Computed values

GGA-PBEsol gives LuGe3 (space group Cmcm) a θD from elastic constants of 325.2 K. GGA-PBEsol gives Fe6Cu3PdNi2 (space group P4/mmm) (-2.25% biaxial strain in the (001) plane) an average volume per atom of 11 A^3/atom. TM predicts that SnNiAu2 (space group #123) has an average volume per atom of 17 A^3/atom. r2SCAN+rVV10 gives ReSnS4 (space group #12) (lattice parameters set to SnReSe4 values) a density of electronic states g(E) within roughly 0.2 eV on either side of the Fermi level of 0.381 states/eV per atom, a spin polarisation of the electronic states near the Fermi level of 46.30 % and a largest on-site spin moment of 1.909 Bohr magnetons. r²SCAN predicts that nickeline (nickel arsenide) ((0001) in-plane biaxial strain of +2.25%, no out-of-plane cell relaxation) has an average nearest-neighbor distance of 2.468 Å, a shortest As nearest-neighbour distance of 2.468 Å and a longest As bond length in the first coordination shell of 2.468 Å. r²SCAN predicts that Ga2SnTe (space group I-42d) (+1.5% uniaxial strain along [100]) has a c of 12.44 Å, a density of 5.320 g cm⁻³, an average nearest-neighbor distance of 2.661 Å, a shortest Te nearest-neighbour distance of 2.759 Å, a longest Te bond length in the first coordination shell of 2.766 Å and a mean ε_trans of -0.470 %. PET-OMAD-S (machine-learned potential) predicts that PbHfMg2 (space group #123) (shear strain of +4.5% between the [100] and [001] directions) has a strain energy of 5.656 meV atom⁻¹ and a σ_shear of 1.828 GPa. r2SCAN+D3(BJ) predicts that Bi4Ge3O12 (space group I4/mmm) (+1.5% uniaxial strain along [110]) has a median optical transition energy E_med of 7.041 eV, a strain energy of 1.764 meV atom⁻¹ and a uniaxial normal stress (compression negative) of 3.313 GPa. GGA-PBEsol predicts that Co13Ti3 (space group #187) (at 8 GPa) has an average volume per atom of 11 A^3/atom. PET-OMAD-S (machine-learned potential) gives AuGaS2 (space group I-42d) a frequency of the lowest Γ-point optical mode (negative values denote imaginary frequencies) of -36.77 cm⁻¹. SCAN predicts that Pb7Se3Te4 (space group R-3m) has an average volume per atom of 32 A^3/atom. HSE predicts that Al5Mn2Mo (space group #139) has a calculated E_gap of 0.0 eV.